Calculated properties

compound	case	functional	remark	result
bcc W Σ5 (210)[001] symmetrical tilt grain boundary with O impurity	one solute per 0.90 nm² of boundary area	RPBE	only its sign in r2SCAN was checked against measurements	Rice-Wang ΔW_sep per solute, most favorable free-surface site on either side of the fracture (< 0 embrittling) -2.46 eV
P at the Σ5 (001) twist grain boundary in bcc Mo	one solute per 0.99 nm² of boundary area	GGA-PBEsol	only its sign in r2SCAN was checked against measurements	Rice-Wang ΔW_sep per solute, most favorable free-surface site on either side of the fracture (< 0 embrittling) -1.96 eV
Mg at the Σ9 (111)/(-1-15)[1-10] asymmetric tilt grain boundary in fcc Cu	one solute atom per 1.00 nm²	RPBE	only its sign in r2SCAN was checked against measurements	Rice-Wang change in work of separation per solute atom, solute left in its as-cleaved position (negative if embrittling) 0.04 eV
interstitially dissolved C at the (110) twin boundary in NiSi of MnP type	one solute per 0.68 nm² of boundary area	GGA-PBEsol	not checked against measurements; the fracture surfaces are metastable	Rice-Wang change in work of separation per solute atom, solute left in its as-cleaved position (negative if embrittling) -0.33 eV